transition-state theory on optB88-vdW//r2SCAN+rVV10 predicts that the reaction RuO4 → RuO3* + O* at a full inhibitor layer of acetylacetone (enol) (bound by Hacac → C5H7O2* + ½ H2; 3.4 per nm²), less one molecule per cell, on bare TiN(100) surface (1.78 nm² slab cell, gas phase at 10 Pa) (remark: not checked against measurements; from a constrained structure, not a true saddle; its electronic state is in doubt; other bonds change too; with estimated vibrations) has a log10 of the reactive sticking coefficient at 250 °C of 0.0.